Task: estimate the DD-PBE0 on HSE06 geometries result for a nitrogen interstitial defect in wurtzite ZnO (charge +1, spin 1, about Cs symmetry, nucleus: Zn with 3 O at 1.92 to 1.93 Å and 1 N at 2.07 Å, 2.07 Å from the atom with the most spin, mean of 2 alike).
Answer: ⁶⁷Zn electric quadrupole coupling e²qQ/h 37.2 MHz and net unpaired spin inside the atomic Voronoi polyhedron 0.050 electrons